Q: What does r2SCAN give for Pd5IrLa6 (Immm)?
A: The minimum lanthanum–iridium bond distance d_min is 3.08 Å and the minimum lanthanum–palladium bond distance d_min is 3.09 Å.

Q: What does r2SCAN give for Os2GdPrP2O2 (P4mm)?
A: The abs(m_s) on Gd (SOC, no Pr-4f moments) is 6.83 μ_B.

Task: estimate the HSE06 result for In2FeTe4 (I-42m).
Answer: theoretical band gap E_g 1.48 eV

Q: What does r2SCAN give for Mg2Sr (Fd-3m)?
A: The G is 17.1 GPa, the Young's modulus of elasticity is 42.3 GPa, the Poisson's ratio (μ) is 0.24, the mass density is 2.40 g/cm^3, the bulk modulus (K) is 26.9 GPa and the universal anisotropy factor A_U is 0.45.

Task: estimate the r2SCAN+SOC result for TaSb3O8 (Pc).
Answer: spin-splitting energy ΔE (VB) 2 meV, SOC-induced conduction-band spin splitting 0.00 meV and spin-splitting parameter α of the conduction band 0.08 eV Å

Q: What does r2SCAN+rVV10 give for SbAsTeSe2 (R3m)?
A: The density-of-states mass of conduction electrons is 0.12 mₑ, the effective DOS N_c (T = 300 K) is 1.1e+18 cm⁻³, the energy separation to the next conduction band is 0.47 eV, the hole effective mass m_h* is 0.25 mₑ, the valence band DOS mass is 0.25 mₑ and the hole effective density of states (Nv) at 300 K is 3.1e+18 cm⁻³.

Q: What does r2SCAN give for Ni7InGe2 (I4/mmm)?
A: The colour parameter L* is 80, the CIELAB a* (+ red, − green) is 2, the b* coordinate in CIELAB colour space is 8 and the chroma C* is 8.

Task: estimate the r2SCAN result for PdRhSi (F-43m).
Answer: minimum palladium–silicon bond distance d_min 2.43 Å and minimum rhodium–silicon bond distance d_min 2.43 Å

Task: estimate the r2SCAN+U result for WTa3Ba2O12 (R-3m).
Answer: E_f -3.06 eV per atom

Task: estimate the r2SCAN result for KLaC2O6 (C2/c).
Answer: theoretical direct band gap 4.93 eV

Q: What does r2SCAN give for NaBiSe2O8 (C2/m)?
A: The abs(C_Q) for Bi is 49.2 MHz, the max. NQR freq. (Bi) is 7.77 MHz, the Se-site V_zz is -6.94 ×10²¹ V/m² and the EFG asymmetry (Se) is 0.20.

Q: What does r2SCAN+rVV10 give for Y4IrTe3 (Cmmm)?
A: The mean atomic volume is 28.3 Å^3/atom.